PBEsol predicts that diffusion of the Al self-interstitial along the Σ3 (112)[1-10] symmetric tilt grain boundary in CsCl-type RuAl (remark: not checked against measurements; the defect's lowest form includes an antisite, and might come apart) has a defect segregation energy, E_seg, from the RuAl bulk to the boundary (negative for attraction) of -1.31 eV.
PBEsol ΔSCF on HSE06 geometries gives an O atom (bonded to 2 Si at 1.63 to 1.65 Å with an angle of 121°; 3.4 Å from the defect's centre; 1.8 Å into the Si from the interface) at a Si dangling bond (backed by three Si, a model of the Pb1 centre) (charge 0; spin moment 1 μB; 1.1 Å into the Si from the interface) in a stack of Si4O5N2 on Si(001) (remark: atoms' shifts narrowly missed their lab check; one small model of the interface) an O 1s chemical shift due to initial-state effects, relative to the same atom in the defect-free system of 0.00 eV and an O 1s chemical shift due to final-state effects, relative to the same atom in the defect-free system of -0.07 eV.
PBE0-D3(BJ) gives the gas-phase reaction Al(CH3CH(CH2)CH3)2(MeCp) → AlH(CH3CH(CH2)CH3)(MeCp) + CH3C(CH2)CH3 a magnitude of the imaginary frequency at the transition state of 583 cm-1, a C–H distance in the transition state, breaking bond of 1.765 angstrom, an Al–C distance in the transition state, breaking bond of 2.137 angstrom and a forming Al-H bond distance at the TS of 1.673 angstrom.
HSE06-D3(BJ)//r2SCAN+rVV10 gives the etch step (*O)Si(CH3)3 + COF2(g) → (*O)SiF(CH3)2 + CH3(COF)(g) (COF2 replacing CH3) on α-cristobalite SiO2(101) with 2.4 OSiMe3 and 2.4 OH per nm² (1.63 nm² cell) (remark: not checked against measurements; a better way to the gas may need less) a desorption energy (E_des) of the gas-phase product of 0.60 eV.
RPBE//rev-vdW-DF2 gives the reaction COH* → CO* + H* on Ru/Si-terminated CsCl-type RuSi(110) an intrinsic activation energy of the surface step, from the adsorbed reactant of 0.62 eV.
LAK on r2SCAN geometries gives an O atom (bonded to 1 Ga and 3 Zn; 3.87 Å from the defect) at interstitial H (charge -1; as H on metal; nearest metals Zn at 1.7 Å, Zn at 1.8 Å, Ga at 2.5 Å, Zn at 3.1 Å and Ga at 3.3 Å) in Ga-Zn-O in the amorphous phase (Ga:Zn at. ratio 1:1) (remark: such values missed their lab check; a learned potential made the glass; usually not the lowest form at this charge) a nuclear quadrupole coupling constant C_Q of ¹⁷O of -3.10 MHz.
B2GP-PLYP-D3(BJ)//ωB97X-D3(BJ) gives the gas-phase dissociative electron attachment e⁻ + Sc(SiMe3)Cl2 → ScCl2⁻ + SiMe3 (remark: not checked against measurements) a thermochemical threshold E_th(0 K) of 0.81 eV.
r2SCAN-D4//ωB97X-D3(BJ) predicts that the reactant complex of the gas-phase oxidative addition Rh(Me-amd)(CO) + NH3 → RhH(Me-amd)(NH2)(CO) (singlet; Me-amd: N,N'-dimethylacetamidinate) (remark: not checked against measurements) has a H_rel (298 K, separated reactants as zero) of -140.9 kJ mol⁻¹.
HSE06 on r2SCAN+rVV10 geometries gives Hf0.5Zr0.5O2 + 6.25 at.% Y (cation basis), orthorhombic Pbca, antipolar, with 1.56% of O sites empty to balance the dopant charge (Hf15Zr15Y2O63 SQS supercell, one configuration, matched to the polar phase's (111) plane at +2% biaxial strain, own lowest-energy orientation) (remark: not checked against measurements) a total energy relative to the ferroelectric orthorhombic (Pca2_1) film of -2.0 meV per formula unit.
r2SCAN+rVV10 predicts that a neutral C atom on Ge's site in chlorine-terminated Ge(001)-2×1 surface (lateral cell area of 1.28 nm²) (remark: this method missed its lab check) has an E(layer 6) − E(layer 9) of -0.03 eV.
r2SCAN+rVV10//rev-vdW-DF2 predicts that solid W(C16H20)(Me)2 (C16H20 has SMILES CC(C)(c1ccc[cH-]1)C(C)(C)c1ccc[cH-]1) (molecular solid crystallizing in P21/c, primitive cell containing 4 formula units) (remark: the same calculation in rev-vdW-DF2 missed its lab check on differences between like compounds) has an electronic sublimation energy (no vibrational corrections) of 123.6 kJ mol⁻¹ and an approximate solid-to-gas enthalpy change at 298 K (static energy change − 2RT) of 118.7 kJ mol⁻¹.
HSE06-D3(BJ)//r2SCAN+rVV10 gives the etch step (*Si)2(*SiH)Si(OH) + HBr(g) → (*Si)2(*SiH)SiBr + H2O(g) (HBr replacing OH) on Si(100)-(2×1) with mixed OH/H termination, one OH and one H on every dimer, all OH on a common side of the row (A = 1.18 nm² per surface cell) (remark: r2SCAN+rVV10 missed its lab check on barriers; a higher saddle may lie on the way; the saddle covers only a later part of the step; the saddle covers only part of the step) an activation energy of the reverse reaction, measured from the adsorbed products of 0.67 eV.